First-principles data

According to GGA-PBEsol, YZnNiGe2 (I-4m2) has a density of states within about 0.4 eV of the Fermi level of 0.248 states/eV per atom.